Calculated properties

DFT-PBEsol run on FrPdSe2 (Cmcm) (remark: without LO-TO splitting) finished: ω_max(Γ) = 273 cm^-1
hybrid DFT (HSE06) run on ordered Rb0.5K1.5NaAs (P3m1), uniaxially strained by -3% along [11-20], zero transverse strain (remark: without LO-TO splitting) finished: ω_max(Γ) = 177 cm^-1
DFT (r2SCAN) run on PdCu4Sn (F-43m) (remark: without LO-TO splitting) finished: ω_max(Γ) = 333 cm^-1
SevenNet-l3i5 (machine-learned potential) run on CaMn2As2 (P-3m1), under biaxial strain of +3% in the (0001) plane, other dimensions fixed (remark: not the ground state; without LO-TO splitting) finished: ω_max(Γ) = 230 cm^-1
MACE-MPA-0 (machine-learned potential) run on Mg3TaN3 (Cmcm) (remark: without LO-TO splitting) finished: ω_max(Γ) = 786 cm^-1
HISS run on CaLa2Zn3 (P4/mmm) (remark: without LO-TO splitting) finished: ω_max(Γ) = 164 cm^-1
DFT-PBEsol run on ScPd2CuGa2 (P-3m1) (remark: without LO-TO splitting) finished: ω_max(Γ) = 233 cm^-1
hybrid DFT (HSE06) run on Sn2PbSi5 (P-42m), constrained to the Sn2GeSi5 lattice (remark: without LO-TO splitting) finished: ω_max(Γ) = 484 cm^-1
PET-MAD-S 1.6 (machine-learned potential) run on ordered Sn0.5Si0.5P (I-42d), constrained to the ZnSiP2 lattice (remark: without LO-TO splitting) finished: ω_max(Γ) = 584 cm^-1
PET-MAD-S 1.6 (machine-learned potential) run on Mg2NiN2 (C2/m), +1.5% biaxial strain in the (001) plane (remark: without LO-TO splitting) finished: ω_max(Γ) = 707 cm^-1
PET-OMat-S (machine-learned potential) run on V2Zn2C (R-3m) (remark: without LO-TO splitting) finished: ω_max(Γ) = 694 cm^-1
hybrid DFT (HSE06) run on Cs2SeF2Cl4 (I4/mmm), +2.25% uniaxial deformation along [110] (remark: without LO-TO splitting) finished: ω_max(Γ) = 475 cm^-1
MACE-MPA-0 (machine-learned potential) run on Ag3As11 (Cm) (remark: without LO-TO splitting) finished: ω_max(Γ) = 238 cm^-1
DFT-PBEsol run on TaW3 (Immm) (remark: without LO-TO splitting) finished: ω_max(Γ) = 217 cm^-1
SevenNet-0 (machine-learned potential) run on HfIn2Al (I-4m2) (remark: without LO-TO splitting) finished: ω_max(Γ) = 204 cm^-1
r2SCAN+rVV10 run on TlCdFBr2 (P21/m), -1% biaxial strain in the (001) plane (remark: without LO-TO splitting) finished: ω_max(Γ) = 334 cm^-1
hybrid DFT (HSE06) run on Mn2N (dimanganese nitride) (P6_3/mmc) (remark: without LO-TO splitting) finished: ω_max(Γ) = 637 cm^-1
PET-MAD-S 1.6 (machine-learned potential) run on MgPtZn (Amm2) (remark: without LO-TO splitting) finished: ω_max(Γ) = 316 cm^-1
DFT-PBEsol run on MgSe (R3m) (remark: without LO-TO splitting) finished: ω_max(Γ) = 320 cm^-1
DFT-PBEsol run on Ga5PN3Sb (Imm2) (remark: without LO-TO splitting) finished: ω_max(Γ) = 539 cm^-1
PET-MAD-S 1.6 (machine-learned potential) run on Ca6Se3O2 (C2/m), under biaxial strain of +1% in the (001) plane, other dimensions fixed (remark: without LO-TO splitting) finished: ω_max(Γ) = 298 cm^-1
DFT (r2SCAN) run on Mn5Fe (P-62m), +3.38% shear strain between [11-20] and [1-100] (remark: without LO-TO splitting) finished: ω_max(Γ) = 295 cm^-1
DFT-PBEsol run on TaWIr6 (P4/mmm) (remark: without LO-TO splitting) finished: ω_max(Γ) = 208 cm^-1
PET-OMat-S (machine-learned potential) run on D03 triiron silicide, -2.4% uniaxial deformation along [001] (remark: without LO-TO splitting) finished: ω_max(Γ) = 343 cm^-1